DFT results

Within r2SCAN+rVV10, Ca(NH3)2Br2 in C2/m is found to have an absolute value of the nuclear quadrupole coupling constant of nitrogen of 3.46 MHz, a highest NQR transition frequency for N of 2.63 MHz, a principal EFG component V_zz at the Br site of -5.42 ×10²¹ V/m², an EFG asymmetry parameter η at the Br site of 0.23, an absolute value of the nuclear quadrupole coupling constant of bromine of 40.5 MHz and a highest NQR transition frequency for Br of 20.4 MHz. TiCo₃B₂ in #191 was studied in r²SCAN, where its absolute value of the nuclear quadrupole coupling constant of cobalt equals 37.2 MHz, its highest NQR transition frequency for Co equals 7.97 MHz, its principal EFG component V_zz at the B site equals -0.61 ×10²¹ V/m², its EFG asymmetry parameter η at the B site equals 0.00, its absolute value of the nuclear quadrupole coupling constant of boron equals 0.600 MHz and its highest NQR transition frequency for B equals 0.300 MHz. Within r²SCAN, Ba2SrZn2 in Cmmm is found to have an absolute value of the nuclear quadrupole coupling constant of strontium of 10.5 MHz, a highest NQR transition frequency for Sr of 1.75 MHz, a principal EFG component V_zz at the Zn site of 5.55 ×10²¹ V/m², an EFG asymmetry parameter η at the Zn site of 0.39, an absolute value of the nuclear quadrupole coupling constant of zinc of 16.4 MHz and a highest NQR transition frequency for Zn of 4.78 MHz. Y3Mg2Ir2PdZn in Amm2 was studied in r²SCAN, where its absolute value of the nuclear quadrupole coupling constant of palladium equals 84.7 MHz, its highest NQR transition frequency for Pd equals 23.4 MHz, its principal EFG component V_zz at the Zn site equals -1.75 ×10²¹ V/m², its EFG asymmetry parameter η at the Zn site equals 0.13, its absolute value of the nuclear quadrupole coupling constant of zinc equals 5.17 MHz and its highest NQR transition frequency for Zn equals 1.54 MHz. Within r²SCAN, ScZr₂Zn₅ in #139 is found to have an absolute value of the nuclear quadrupole coupling constant of zirconium of 11.6 MHz and a highest NQR transition frequency for Zr of 3.49 MHz. SrAlCmO₄ in #107 was studied in r²SCAN, where its absolute value of the nuclear quadrupole coupling constant of aluminum equals 5.11 MHz and its highest NQR transition frequency for Al equals 1.53 MHz. Within r²SCAN, K₂PdCl₄F₂ in #139 is found to have an absolute value of the nuclear quadrupole coupling constant of chlorine of 50.3 MHz, a highest NQR transition frequency for Cl of 25.2 MHz, a principal EFG component V_zz at the F site of 22.4 ×10²¹ V/m² and an EFG asymmetry parameter η at the F site of 0.00. Ba₈Pd₂PtIn in #10 was studied in r²SCAN, where its absolute value of the nuclear quadrupole coupling constant of indium equals 160 MHz and its highest NQR transition frequency for In equals 25.0 MHz. Within r²SCAN, Ba₄SrCa₂ in #166 is found to have an absolute value of the nuclear quadrupole coupling constant of calcium of 0.877 MHz and a highest NQR transition frequency for Ca of 0.188 MHz. Within r²SCAN, MgZrP₂ in #166 is found to have an absolute value of the nuclear quadrupole coupling constant of zirconium of 5.03 MHz, a highest NQR transition frequency for Zr of 1.51 MHz, a principal EFG component V_zz at the P site of -0.27 ×10²¹ V/m² and an EFG asymmetry parameter η at the P site of 0.00. Within r2SCAN+rVV10, CaSb₂F₁₂ in #5 is found to have an absolute value of the nuclear quadrupole coupling constant of antimony of 70.2 MHz and a highest NQR transition frequency for Sb of 20.8 MHz. Rb₃Bi₂As in #15 was studied in r2SCAN+rVV10, where its absolute value of the nuclear quadrupole coupling constant of arsenic equals 185 MHz and its highest NQR transition frequency for As equals 101 MHz. Within r2SCAN+rVV10, Na₂MnSe₂ in #72 is found to have an absolute value of the nuclear quadrupole coupling constant of manganese of 13.5 MHz, a highest NQR transition frequency for Mn of 3.97 MHz, a principal EFG component V_zz at the Se site of -7.65 ×10²¹ V/m² and an EFG asymmetry parameter η at the Se site of 0.50. CoPdPt2 in R-3m was studied in r²SCAN, where its absolute value of the nuclear quadrupole coupling constant of palladium equals 30.8 MHz and its highest NQR transition frequency for Pd equals 9.23 MHz. LiCuThS₃ in #63 was studied in r²SCAN, where its absolute value of the nuclear quadrupole coupling constant of copper equals 2.64 MHz, its highest NQR transition frequency for Cu equals 1.37 MHz, its principal EFG component V_zz at the Th site equals 19.6 ×10²¹ V/m², its EFG asymmetry parameter η at the Th site equals 0.59, its absolute value of the nuclear quadrupole coupling constant of thorium equals 1477 MHz and its highest NQR transition frequency for Th equals 418 MHz. Within r²SCAN, BaRuRhAs₂ in #119 is found to have an absolute value of the nuclear quadrupole coupling constant of arsenic of 31.3 MHz and a highest NQR transition frequency for As of 17.9 MHz. C₁₈H₂₀Cu₂I₂N₂O₄S₂ in #2 was studied in r2SCAN+rVV10, where its absolute value of the nuclear quadrupole coupling constant of copper equals 20.1 MHz, its highest NQR transition frequency for Cu equals 10.3 MHz, its principal EFG component V_zz at the S site equals -21.8 ×10²¹ V/m², its EFG asymmetry parameter η at the S site equals 0.66, its absolute value of the nuclear quadrupole coupling constant of sulfur equals 36.7 MHz and its highest NQR transition frequency for S equals 19.6 MHz. Within r2SCAN+U, Li2CuP2O7 in C2/c is found to have an absolute value of the nuclear quadrupole coupling constant of copper of 64.8 MHz, a highest NQR transition frequency for Cu of 32.4 MHz, a principal EFG component V_zz at the P site of 5.77 ×10²¹ V/m² and an EFG asymmetry parameter η at the P site of 0.52. Ti4VSiSb2 in I4/mcm was studied in r²SCAN, where its absolute value of the nuclear quadrupole coupling constant of vanadium equals 4.49 MHz, its highest NQR transition frequency for V equals 0.961 MHz, its principal EFG component V_zz at the Si site equals 3.66 ×10²¹ V/m², its EFG asymmetry parameter η at the Si site equals 0.01, its principal EFG component V_zz at the Sb site equals 11.2 ×10²¹ V/m² and its EFG asymmetry parameter η at the Sb site equals 0.50. Ca₂InBiSb in #11 was studied in r2SCAN+rVV10, where its absolute value of the nuclear quadrupole coupling constant of bismuth equals 793 MHz, its highest NQR transition frequency for Bi equals 129 MHz, its principal EFG component V_zz at the Sb site equals 21.8 ×10²¹ V/m², its EFG asymmetry parameter η at the Sb site equals 0.27, its absolute value of the nuclear quadrupole coupling constant of antimony equals 287 MHz and its highest NQR transition frequency for Sb equals 84.8 MHz. Sr₈InAl₂ in #71 was studied in r²SCAN, where its absolute value of the nuclear quadrupole coupling constant of aluminum equals 3.90 MHz and its highest NQR transition frequency for Al equals 1.06 MHz. Within r2SCAN+U, BaLa4Cr4TiO15 in Cmmm is found to have an absolute value of the nuclear quadrupole coupling constant of titanium of 8.93 MHz and a highest NQR transition frequency for Ti of 1.82 MHz. YbMgPd in #62 was studied in r²SCAN, where its absolute value of the nuclear quadrupole coupling constant of palladium equals 78.9 MHz and its highest NQR transition frequency for Pd equals 22.4 MHz. NaLiPuS3 in P21/m was studied in r²SCAN, where its absolute value of the nuclear quadrupole coupling constant of lithium equals 0.065 MHz and its highest NQR transition frequency for Li equals 0.033 MHz.